Calculated properties

SrPb2Te3 (P-3m1) | PET-OMAD-S (machine-learned potential) | stiffness matrix element C44: 36.06 GPa | VRH Poisson's ratio: 0.268 | polycrystalline P-wave velocity: 3.045 km s⁻¹ | shear sound speed (polycrystalline): 1.715 km s⁻¹ | elastic Debye temperature θD: 174.4 K
hexagonal LuC8 (P6/mmm, no. 191) | MACE-MPA-0 (machine-learned potential) | stiffness matrix element C44: 15.25 GPa | VRH Poisson's ratio: 0.315
tetragonal Ag2ZnCl4 (I-4, no. 82) | PET-OMAD-S (machine-learned potential) | stiffness matrix element C44: 5.49 GPa | VRH Poisson's ratio: 0.325 | polycrystalline P-wave velocity: 2.242 km s⁻¹ | shear sound speed (polycrystalline): 1.143 km s⁻¹ | elastic Debye temperature θD: 130.5 K
NbRhPtPd (I-4m2) | SevenNet-0 (machine-learned potential) | stiffness matrix element C44: 70.85 GPa | VRH Poisson's ratio: 0.400 | polycrystalline P-wave velocity: 4.686 km s⁻¹ | shear sound speed (polycrystalline): 1.917 km s⁻¹ | elastic Debye temperature θD: 258.7 K
rhombohedral Sc2SiTe (R-3m, no. 166) | PET-OMat-S (machine-learned potential) | stiffness matrix element C44: 51.54 GPa | VRH Poisson's ratio: 0.258 | polycrystalline P-wave velocity: 5.152 km s⁻¹ | shear sound speed (polycrystalline): 2.941 km s⁻¹ | elastic Debye temperature θD: 341.4 K
rhombohedral Al7P4Sb3 (R3m, no. 160) | GGA-PBEsol | stiffness matrix element C44: 30.94 GPa | VRH Poisson's ratio: 0.274 | hardness (Vickers, empirical estimate): 5.486 GPa | polycrystalline P-wave velocity: 5.896 km s⁻¹ | shear sound speed (polycrystalline): 3.288 km s⁻¹ | elastic Debye temperature θD: 378.2 K
hexagonal LaLuNi6Cu4 (P6/mmm, no. 191) | MACE-MPA-0 (machine-learned potential) | stiffness matrix element C44: 55.67 GPa | ω_max(Γ) of the simulation cell: 289.9 cm-1 | energy of mixing ΔE_mix (reference states: LaNi3Cu2 and LuNi3Cu2, both in space group P6/mmm): 2.431 meV per atom | VRH Poisson's ratio: 0.292 | polycrystalline P-wave velocity: 4.702 km s⁻¹ | shear sound speed (polycrystalline): 2.546 km s⁻¹
MgCd2Hg2S5 (R3m) | PET-OMat-S (machine-learned potential) | stiffness matrix element C44: 14.83 GPa | VRH Poisson's ratio: 0.352 | polycrystalline P-wave velocity: 3.792 km s⁻¹ | shear sound speed (polycrystalline): 1.814 km s⁻¹ | elastic Debye temperature θD: 205.4 K
rhombohedral HfZrCO (R3m, no. 160) | SevenNet-0 (machine-learned potential) | stiffness matrix element C44: 3.34 GPa | VRH Poisson's ratio: 0.411 | polycrystalline P-wave velocity: 4.958 km s⁻¹ | shear sound speed (polycrystalline): 1.929 km s⁻¹ | elastic Debye temperature θD: 279.5 K
tetragonal SiTe2 (silicon ditelluride) (I-42d, no. 122) | r²SCAN | stiffness matrix element C44: 19.97 GPa | ω_max(Γ) of the simulation cell: 377.5 cm-1 | VRH Poisson's ratio: 0.230 | polycrystalline P-wave velocity: 2.692 km s⁻¹ | shear sound speed (polycrystalline): 1.594 km s⁻¹ | elastic Debye temperature θD: 161.4 K
KBrCl2 (P63/mmc) | PET-MAD-S 1.6 (machine-learned potential) | stiffness matrix element C44: 0.34 GPa | VRH Poisson's ratio: 0.445
trigonal In3Al3P5Sb (P3m1, no. 156) | PET-MAD-S 1.6 (machine-learned potential) | stiffness matrix element C44: 30.37 GPa | VRH Poisson's ratio: 0.288 | hardness (Vickers, empirical estimate): 4.989 GPa | polycrystalline P-wave velocity: 5.265 km s⁻¹ | shear sound speed (polycrystalline): 2.874 km s⁻¹ | elastic Debye temperature θD: 329.5 K
delafossite copper aluminum dioxide (R-3m, no. 166) | r²SCAN | stiffness matrix element C44: 41.66 GPa | VRH Poisson's ratio: 0.296 | polycrystalline P-wave velocity: 7.747 km s⁻¹ | shear sound speed (polycrystalline): 4.168 km s⁻¹ | elastic Debye temperature θD: 645.2 K
rhombohedral Ti2Os3P2 (R3m, no. 160) | GGA-PBEsol | stiffness matrix element C44: 65.51 GPa | VRH Poisson's ratio: 0.369 | polycrystalline P-wave velocity: 5.294 km s⁻¹ | shear sound speed (polycrystalline): 2.411 km s⁻¹ | elastic Debye temperature θD: 333.4 K
trigonal Zn4SSe2Te (P3m1, no. 156) | PET-OMat-S (machine-learned potential) | stiffness matrix element C44: 20.25 GPa | VRH Poisson's ratio: 0.299 | polycrystalline P-wave velocity: 4.173 km s⁻¹ | shear sound speed (polycrystalline): 2.236 km s⁻¹ | elastic Debye temperature θD: 257.1 K
Cu3In2Ge (P6/mmm) | MACE-MPA-0 (machine-learned potential) | stiffness matrix element C44: 20.33 GPa | VRH Poisson's ratio: 0.359 | polycrystalline P-wave velocity: 3.819 km s⁻¹ | shear sound speed (polycrystalline): 1.791 km s⁻¹ | elastic Debye temperature θD: 227.7 K
K2PBr5 (I4mm) | SevenNet-l3i5 (machine-learned potential) | stiffness matrix element C44: 4.67 GPa | VRH Poisson's ratio: 0.270 | polycrystalline P-wave velocity: 2.255 km s⁻¹ | shear sound speed (polycrystalline): 1.265 km s⁻¹ | elastic Debye temperature θD: 127.5 K
BeHg3Te4 (I-42m) | GGA-PBEsol | stiffness matrix element C44: 25.14 GPa | VRH Poisson's ratio: 0.325 | polycrystalline P-wave velocity: 3.048 km s⁻¹ | shear sound speed (polycrystalline): 1.552 km s⁻¹ | elastic Debye temperature θD: 165.1 K
tetragonal LiVPd2 (P4/mmm, no. 123) | PET-OMAD-S (machine-learned potential) | stiffness matrix element C44: 72.79 GPa | VRH Poisson's ratio: 0.251 | polycrystalline P-wave velocity: 4.601 km s⁻¹ | shear sound speed (polycrystalline): 2.653 km s⁻¹ | elastic Debye temperature θD: 369.1 K
rhombohedral Ga5B3Sb8 (R3m, no. 160) | PET-MAD-S 1.6 (machine-learned potential) | stiffness matrix element C44: 35.87 GPa | VRH Poisson's ratio: 0.239 | hardness (Vickers, empirical estimate): 5.889 GPa | polycrystalline P-wave velocity: 4.463 km s⁻¹ | shear sound speed (polycrystalline): 2.612 km s⁻¹ | elastic Debye temperature θD: 296.5 K
rhombohedral CuGeAsTe (R3m, no. 160) | PET-MAD-S 1.6 (machine-learned potential) | stiffness matrix element C44: 25.17 GPa | VRH Poisson's ratio: 0.320 | polycrystalline P-wave velocity: 4.015 km s⁻¹ | shear sound speed (polycrystalline): 2.067 km s⁻¹ | elastic Debye temperature θD: 236.6 K
rhombohedral RbBa2AgBr6 (R3, no. 146) | MACE-MPA-0 (machine-learned potential) | stiffness matrix element C44: 4.13 GPa | VRH Poisson's ratio: 0.406 | polycrystalline P-wave velocity: 2.350 km s⁻¹ | shear sound speed (polycrystalline): 0.935 km s⁻¹ | elastic Debye temperature θD: 90.96 K
tetragonal HfAg2 (P4/nmm, no. 129) | HISS | stiffness matrix element C44: 62.09 GPa | VRH Poisson's ratio: 0.306 | polycrystalline P-wave velocity: 3.754 km s⁻¹ | shear sound speed (polycrystalline): 1.986 km s⁻¹ | elastic Debye temperature θD: 246.2 K
trigonal Sc2Te (P-3m1, no. 164) | MACE-MPA-0 (machine-learned potential) | stiffness matrix element C44: 34.92 GPa | VRH Poisson's ratio: 0.255 | polycrystalline P-wave velocity: 4.394 km s⁻¹ | shear sound speed (polycrystalline): 2.520 km s⁻¹ | elastic Debye temperature θD: 280.3 K